Computed values

Y₄UPd₁₅ (space group P4/mmm, #123) by r2SCAN → calculated Eg 0.00 eV
LiBaCa₂ (space group P4mm, #99) by r2SCAN → calculated Eg 0.00 eV